Simulation summary

Within SCAN, a neutral Ge vacancy (site 2 of 2) in Si4C3Ge [Pm] (32-atom cell, from the pure elements) (remark: doubtful: it includes the strain energy of another functional's geometry) is found to have a formation enthalpy of 0.10 eV.
Within DFT-r2SCAN, V(Cu)[0] (site 1 of 2) in Pt7Cu4 [No. 2] (Cu-rich limit, 33-atom supercell) is found to have a formation enthalpy of 1.22 eV.
Within MS0, a neutral Sn-on-Ge antisite (4-fold site) in La2Zn4SnGe3 [P-4m2] (30-atom cell, from the pure elements) (remark: doubtful: it includes the strain energy of another functional's geometry) is found to have a formation enthalpy of 0.07 eV.
V(Si)[0] (site 5 of 8) in SnGe2Si4 [No. 160] (42-atom cell, chemical potentials of the pure elements) was studied in r²SCAN+SOC (remark: doubtful: it includes the strain energy of another functional's geometry), where its formation enthalpy equals 1.50 eV.
Within DFT-r2SCAN, V(Zn)[0] in Mg3Y3Zn2Al [No. 157] (27-atom cell, chemical potentials of the pure elements) is found to have a formation enthalpy of 1.77 eV.
V(Zn)[0] in Mg2ZnSb2 [No. 156] (45-atom cell, chemical potentials of the pure elements) was studied in DFT-HSE06 (remark: doubtful: it includes the strain energy of another functional's geometry), where its formation enthalpy equals 1.25 eV.
Within r²SCAN+SOC, V(La)[0] (next to 6 Ag and 1 Pd) in La4PdAg3 [No. 25] (32-atom cell, chemical potentials of the pure elements) (remark: doubtful: it includes the strain energy of another functional's geometry) is found to have a formation enthalpy of 2.12 eV.
H(i)[0] in Y2CrPt3Si4 [No. 115] (30-atom cell, chemical potentials of the pure elements) was studied in DFT-r2SCAN, where its formation enthalpy equals 0.07 eV.
Within DFT-r2SCAN, Ta(Ti)[0] (site 1 of 2) in Ti5TaSb2 [No. 115] (32-atom cell, chemical potentials of the pure elements) is found to have a formation enthalpy of 0.52 eV.
Cd(Zn)[0] in Mg2CdZnTe4 [No. 38] (48-atom cell, chemical potentials of the pure elements) was studied in DFT-PBEsol, where its formation enthalpy equals -0.10 eV.
Within DFT-PBEsol, V(Al)[0] in Ti2Ru2NiAl [No. 156] (36-atom cell, chemical potentials of the pure elements) is found to have a formation enthalpy of 3.25 eV.
Within MS-PBEl, K(i)[0] in Cs2KInBr4 [No. 10] (32-atom cell, chemical potentials of the pure elements) (remark: doubtful: it includes the strain energy of another functional's geometry) is found to have a formation enthalpy of 1.18 eV.
A neutral Al vacancy in ScAlN2 [Pmc21] (32-atom cell, from the pure elements) was studied in DFT-r2SCAN (remark: doubtful: it includes the strain energy of another functional's geometry), where its formation enthalpy equals 7.10 eV.
Ge(Ru)[0] in LaNiRuGe2 [No. 119] (25-atom cell, chemical potentials of the pure elements) was studied in DFT-HSE06 (remark: doubtful: it includes the strain energy of another functional's geometry), where its formation enthalpy equals 1.33 eV.
Within DFT-PBEsol, Sc(Y)[0] (site 2 of 4) in Y5Sc3 [No. 99] (Y-rich limit, 32-atom supercell) is found to have a formation enthalpy of -0.07 eV.
Within DFT-HSE06, Ca(i)[0] in Ca2Pt3AlGe4 [No. 115] (30-atom cell, chemical potentials of the pure elements) (remark: doubtful: it includes the strain energy of another functional's geometry) is found to have a formation enthalpy of 2.64 eV.